DFT results

Within PBE0-D3(BJ)//ωB97X-D3(BJ), the protonolysis reaction SiCl(CH₃)₃(g) + N₂H₄(g) → SiCl(CH₃)₂(NHNH₂)(g) + CH₄(g) is found to have a reaction enthalpy at 298 K of -62.1 kJ/mol.
the gas-phase reaction Al(CH3CH(CH3)O)(C2H5)2 → Al(CH3CH(CH3)O)(C2H5)(CH2) + CH3 was studied in RPBE//PBE0-D3(BJ) (remark: not checked against measurements), where its reaction enthalpy at 298 K equals 309.4 kJ/mol.
the gas-phase reaction Co(iPr-amd)2 → Co(iPr-amd)(CH3) + CH3CH(CH3)NCNCH(CH3)CH3 (iPr-amd: N,N'-diisopropylacetamidinate) was studied in r²SCAN-D4//PBE0-D3(BJ) (remark: not checked against measurements), where its reaction enthalpy at 298 K equals 231.1 kJ/mol.
the gas-phase reaction Hf(CH3)2Cp2 + SiH(OSiH3)3 → HfH(CH3)2Cp + Si(OSiH3)3(cyclo[CHCHCHCHCH]) (second reactant: a molecular model of a hydride; surface modeled: silica) was studied in ωB97M-V//ωB97X-D3(BJ) (remark: not checked against measurements), where its reaction enthalpy at 298 K equals 166.3 kJ/mol, its Gibbs energy of reaction at 100 °C and 1 bar equals 152.5 kJ/mol, its Gibbs energy of reaction at 200 °C and 1 bar equals 149.0 kJ/mol, its Gibbs energy of reaction at 300 °C and 1 bar equals 145.6 kJ/mol and its Gibbs energy of reaction at 400 °C and 1 bar equals 142.0 kJ/mol.
the gas-phase ligand exchange Ga(CH3)3 + SiH(CH3)3 → GaH(CH3)2 + Si(CH3)4 was studied in r²SCAN-D4//ωB97X-D3(BJ) (remark: not checked against measurements), where its reaction enthalpy at 298 K equals -14.5 kJ/mol.
the gas-phase reaction Ir(hfac)(CO)2 → Ir(CF3)(CO)2 + CF3C(O)CHCO (hfac: hexafluoroacetylacetonate) was studied in rev-vdW-DF2//PBE0-D3(BJ) (remark: not checked against measurements), where its reaction enthalpy at 298 K equals 263.8 kJ/mol.
the gas-phase reaction CH3C(NH)NH2 → NH2CNH + CH3 was studied in rev-vdW-DF2//PBE0-D3(BJ) (remark: not checked against measurements), where its reaction enthalpy at 298 K equals 361.9 kJ/mol.
Within PW6B95-D3(BJ)//ωB97X-D3(BJ), the gas-phase reaction Ru(dmbd)(CO)2 + Si(OH)(NH2)3 → RuH(OSi(NH2)3)(dmbd)(CO)2 (second reactant: a molecular model of a silanol on nitride; surface modeled: silicon nitride; dmbd: 2,3-dimethylbutadiene) (remark: not checked against measurements; the new group bends back onto the metal, which a surface may not allow; the path may end in a higher isomer of the product) is found to have a reaction enthalpy at 298 K of -24.6 kJ/mol.